We ran r2SCAN+rVV10 on a freestanding (101)-oriented Hf0.5Zr0.5O2 thin film 8 cation layers thick, cut from the ferroelectric orthorhombic Pca2_1 phase (spontaneous polarization along c, Hf/Zr/Hf/Zr plane sequence, top and bottom surfaces each with 3 H2O added per 37 Å²) (remark: not checked against measurements; it may have no barrier to the lower form; only metastable) and found that its mean metal–ligand bond distance ⟨d⟩ in metal layer 1 numbered from the positive polar face is 2.123 Å, its mean metal–ligand bond distance ⟨d⟩ in metal layer 2 numbered from the positive polar face is 2.136 Å, its mean metal–ligand bond distance ⟨d⟩ in metal layer 3 numbered from the positive polar face is 2.136 Å, its mean metal–ligand bond distance ⟨d⟩ in metal layer 4 numbered from the positive polar face is 2.125 Å, its mean metal–ligand bond distance ⟨d⟩ in metal layer 5 numbered from the positive polar face is 2.131 Å and its mean metal–ligand bond distance ⟨d⟩ in metal layer 6 numbered from the positive polar face is 2.127 Å.

We ran r2SCAN+rVV10 on a free-standing (001) film of 6 cation layers cut from tetragonal (P42/nmc) HfO2 (indexed on a 3.6 × 3.6 × 5.2 Å cell, with 2 HF taken up on each face per 25 Å² cell) (remark: not checked against measurements; it may have no barrier to the lower form; only metastable) and found that its average bond length in cation layer 1 from the surface (averaged over both surfaces) is 2.100 Å, its average bond length in cation layer 2 from the surface (averaged over both surfaces) is 2.153 Å and its average bond length in cation layer 3 from the surface (averaged over both surfaces) is 2.155 Å.

When a free-standing (100) film of 6 cation layers cut from monoclinic (P21/c) ZrO2 (at +1.5% biaxial strain, bare) is calculated with r2SCAN+rVV10 (remark: not checked against measurements), the average bond length in cation layer 1 from the surface (averaged over both surfaces) is 2.088 Å, the average bond length in cation layer 2 from the surface (averaged over both surfaces) is 2.148 Å and the average bond length in cation layer 3 from the surface (averaged over both surfaces) is 2.152 Å.